| formula | space group | case | theory | remark | net spin on the atom (in its Voronoi cell) [electrons] |
|---|---|---|---|---|---|
| 4H-SiC | P63mc | Cl on C's site next to P on Si's site, 4H polytype, charge +1, spin 1/2, on the hexagonal site of C and the hexagonal site of Si, about Cs symmetry, nucleus: Si with 4 C at 1.88 to 1.90 Å, 2.65 Å from the atom with the most spin, mean of 2 alike | PBEsol on HSE06 geometries | - | 0.045 |
| monoclinic hafnium oxide | P2<sub>1</sub>/c, monoclinic | complex formed by a sulfur-on-oxygen substitution and a tin-on-hafnium substitution, charge +1, spin 1/2, on the O site with 3 Hf at a mean 2.08 Å, about C1 symmetry, nucleus: Sn with 5 O at 2.01 to 2.22 Å and 1 S at 2.33 Å, part of the defect, 2.33 Å from the atom with the most spin | PBEsol on HSE06 geometries | this charge is never the stable one | 0.003 |